Calculated properties

According to G₀W₀@HSE06, rocksalt manganous oxide in Fm-3m (start: HSE06) has a QP energy gap Eg from HSE06-based G0W0 of 3.67 eV, a minimum spin-conserving direct band gap (HSE06+G0W0) of 4.27 eV, an exchange splitting of the conduction band minimum from G0W0 on top of HSE06 of 0.00 eV and a valence band edge spin splitting (HSE06+G0W0) of 0.00 eV. As measured, MnO (Fm-3m) has a band gap of 3.7 eV.
According to G₀W₀@HSE06, FeF2 in Pbca (start: HSE06) has a QP energy gap Eg from HSE06-based G0W0 of 5.59 eV, a minimum spin-conserving direct band gap (HSE06+G0W0) of 5.59 eV, an exchange splitting of the conduction band minimum from G0W0 on top of HSE06 of 0.00 eV and a valence band edge spin splitting (HSE06+G0W0) of 0.00 eV.